With r2SCAN, we obtain for Cd5HgS5Se (P31m) a formation energy of -0.72 eV per atom.

With PBEsol, we obtain for β-germanium(IV) nitride (P63/m) (remark: doubtful) a formation energy of -0.14 eV per atom. Measurements on Ge3N4 (phase not stated) find a formation enthalpy of -67 kJ/mol, or -0.099 eV/atom (298 K).

Calculations on Zr3N2 (R-3c) with PET-MAD-S 1.6 (machine-learned potential) yield a formation energy of -1.67 eV per atom.

Calculations on Ge3Sn2SiN8 (Pm) with rev-vdW-DF2 yield a formation energy of -0.01 eV per atom.

With SevenNet-l3i5 (machine-learned potential), we obtain for HfZr2Ni3Al3 (Amm2) a formation energy of -0.67 eV per atom.

With PBEsol, we obtain for a sheet of CdTiBr3Cl3 a formation energy of -1.31 eV per atom.

With LDA, we obtain for Zr2Al (I4/mcm) (remark: doubtful: it includes the strain energy of another functional's geometry) a formation energy of -0.30 eV per atom.

With LDA, we obtain for MgHfZrO5 (Amm2) (remark: doubtful: it includes the strain energy of another functional's geometry) a formation energy of -3.61 eV per atom.

With SevenNet-0 (machine-learned potential), we obtain for Hf3ZrN4 (Pm-3m) a formation energy of -1.77 eV per atom.

Calculations on Zr3TaSi2Ge2 (Fmmm) with r2SCAN (remark: doubtful: it includes the strain energy of another functional's geometry) yield a formation energy of -0.46 eV per atom.

With PBE+D3, we obtain for InAl3AsPSb2 (Cm) a formation energy of -0.27 eV per atom.

Calculations on CdHgSSe (R3m) with PBE+D3 yield a formation energy of -0.47 eV per atom.